{"formula": "Cu2NiN2F4", "sg": "P2/m", "xc": "r²SCAN+rVV10", "volume per atom [Å3/atom]": 12.0}